Calculated properties

CsMnNiF6 (#74) was studied in r2SCAN meta-GGA, where its net spin moment equals 0.22 μ_B/atom. Ru3Ir2Co (#12) (-0.5% (100) biaxial strain) was studied in DFT-LDA, where its net spin moment equals 0.00 μ_B/atom. Within PBE+U, BaSrCr2O6 (#194) is found to have a net spin moment of 0.00 μ_B/atom. Within r2SCAN meta-GGA, Rb2CuNiF6 (Fm-3m) is found to have a net spin moment of 0.10 μ_B/atom. ZrFe4Al8 (I4/mmm) (spins alternating (110) planes) was studied in LAK, where its net spin moment equals 0.00 μ_B/atom. Within GGA-PBE, PbRuO3 (#160) is found to have a net spin moment of 0.31 μ_B/atom. K3FeAs2O8 (#15) was studied in PBE+U, where its net spin moment equals 0.36 μ_B/atom. Gd2Ru3Tl9 (Cmcm) was studied in PBE+U, where its net spin moment equals 0.00 μ_B/atom. Within DFT-LDA, PdNi7 (#47) (+1.5% (001) biaxial strain) is found to have a net spin moment of 0.59 μ_B/atom. Ag2Co2AlGaO6 (#25) was studied in r2SCAN meta-GGA (remark: not the ground state), where its net spin moment equals 0.50 μ_B/atom. CaMn2Pb2 (#139) (ferromagnetic (110) planes stacked antiferromagnetically) was studied in r2SCAN+rVV10, where its net spin moment equals 0.00 μ_B/atom. Within GGA-PBE, Pb2RuSnO6 (#87) is found to have a net spin moment of 0.20 μ_B/atom. Within GGA-PBEsol, InRuF4 (#215) is found to have a net spin moment of 0.58 μ_B/atom. Within GGA-PBEsol, MnBC (#187) is found to have a net spin moment of 1.17 μ_B/atom. Co3Cu2 (#156) (+2% (0001) biaxial strain) was studied in r2SCAN meta-GGA, where its net spin moment equals 1.10 μ_B/atom. Co3As4O6F6 (I-43m) was studied in r2SCAN meta-GGA, where its net spin moment equals 0.16 μ_B/atom. cementite-type tricobalt carbide was studied in rSCAN, where its net spin moment equals 0.97 μ_B/atom. Within r2SCAN meta-GGA, bcc Fe (Im-3m) is found to have a net spin moment of 2.62 μ_B/atom. When it is measured, the saturation moment per atom is 2.22 μB (ground state). LuDyFe4 (#216) (-2.4% (001) biaxial strain) was studied in SCAN, where its net spin moment equals 0.49 μ_B/atom. Within LAK, Fe3Co (#221) is found to have a net spin moment of 2.56 μ_B/atom. Experimentally, Fe3Co (phase not stated) has a saturation moment per atom of 2.5 μB (approximate peak value of Fe-Co alloys near this composition). Fe5Ni (Cmmm) (+6.75% shear strain between [100] and [010]) was studied in GGA-PBEsol, where its net spin moment equals 2.28 μ_B/atom. Within RPBE, Mn2PtNi9 (#123) is found to have a net spin moment of 1.01 μ_B/atom. MnBi2Te4 (#166) was studied in AM05, where its net spin moment equals 0.71 μ_B/atom. Ti8BiO7 (Cmmm) was studied in GGA-PBE, where its net spin moment equals 0.04 μ_B/atom.